DFT results

At the PBEsol ΔSCF on r2SCAN+rVV10 geometries level, a C atom (in C8H21HfN2O2; bonded to 3 H and C; one of 2 alike) of the adsorbed product of the step O-Hf(NEtMe)3* + glycol → O-Hf(NEtMe)2(OCH2CH2OH)* + HNEtMe (earlier: Hf(NEtMe)4 binds at O-H and loses NEtMe as HNEtMe) on hydroxylated α-cristobalite SiO₂(101) (single silanols, 4.9 OH/nm²) (coverage 0.61 per nm²) (remark: not checked against measurements; the product may have lower forms) shows a C 1s core-level shift vs. C bound to 3 H and another C in gas-phase TEMAH of -0.21 eV.